{"formula": "N on Si's site with added H near the interface of nitrided SiO2 on Si(001)", "case": "depth in Si = 4.2 Å, relative to interface 1", "xc": "HSE06", "remark": "one site in one model; not checked against measurements", "binding energy referenced to interstitial hydrogen 8.6 Å inside the silicon (positive when bound, Fermi level at the silicon valence band edge) [eV]": 1.73, "binding energy Eb vs. H_i located 8.6 Å into the Si (EF at mid-gap of Si, positive = bound) [eV]": 2.35, "E_bind w.r.t. interstitial H lying 8.6 Å into the Si (εF = E_CBM of Si, positive if exothermic) [eV]": 2.05}